Crystal & System & Functional & Remark & Migration energy of the In–vacancy pair on Cu sites along [$\bar{1}$01] [eV] \\
\hline
In hopping along the Cu/TiN coincidence interface (Cu(111) ∥ TiN(111), Ti-terminated) & matched at 4:3 surface cells, rotated by 30°, TiN strained by -2.4% and -2.4% & r2SCAN & this method missed its lab check; an idealized interface & 0.78 \\